First-principles data

Au4 In3 Mn1 (I4/mmm); MACE-MPA-0 (machine-learned potential); elastic constant C44: 5.92 GPa; Poisson's ratio (Hill average): 0.455; longitudinal speed of sound in a polycrystal: 2.690 km/s; transverse speed of sound in a polycrystal: 0.775 km/s; elastic Debye temperature: 97.38 K